According to HSE06+rVV10 on r2SCAN+rVV10 geometries, one Y atom on free-standing monolayer h-BN with a 21.8° tilt boundary of pentagons and heptagons, with N-N bonds (where it lands from above, in a periodic sheet of 96 atoms) (remark: the cell has a second, opposite boundary) has a highest filled level relative to the vacuum (on the atom's side) of -3.34 eV and a lowest empty level relative to the vacuum (on the atom's side) of -2.20 eV.

At the HSE06+rVV10 on r2SCAN+rVV10 geometries level, individual V atom on a free-standing 1H-WS2 membrane with a defect cut from its upper face by removing one W and three S atoms bonded to it (at its adsorption site for approach from above, sheet supercell of 77 atoms) shows a highest filled level relative to the vacuum (on the atom's side) of -6.02 eV and a lowest empty level relative to the vacuum (on the atom's side) of -5.43 eV.

According to HSE06+rVV10 on r2SCAN+rVV10 geometries, one Cd atom on a free-standing trigonal-prismatic (1H) MoSe2 monolayer missing one Se atom from its upper face (at its adsorption site for approach from above, sheet supercell of 80 atoms) has a highest filled level relative to the vacuum (on the atom's side) of -5.38 eV and a lowest empty level relative to the vacuum (on the atom's side) of -4.07 eV.

According to r2SCAN+rVV10, one Nb atom on a free-standing trigonal-prismatic (1H) MoSe2 monolayer missing one Se atom from its upper face (at its adsorption site for approach from above, sheet supercell of 80 atoms) has a highest filled level relative to the vacuum (on the atom's side) of -4.52 eV and a lowest empty level relative to the vacuum (on the atom's side) of -3.88 eV.

According to HSE06+rVV10 on r2SCAN+rVV10 geometries, free-standing monolayer 1H-MoS2 at 2% biaxial tension with two S vacancies, one in each face and as close as possible, plus one adsorbed In atom (adatom at its adsorption site, supercell with 79 sheet atoms) has a highest filled level relative to the vacuum (on the atom's side) of -5.77 eV and a lowest empty level relative to the vacuum (on the atom's side) of -4.60 eV.

At the HSE06+rVV10 on r2SCAN+rVV10 geometries level, single Y atom on freestanding 1T-PtS2 monolayer with two S vacancies at nearest sites on opposite faces (adatom at its adsorption site, supercell with 46 sheet atoms) shows a highest filled level relative to the vacuum (on the atom's side) of -5.61 eV and a lowest empty level relative to the vacuum (on the atom's side) of -4.65 eV.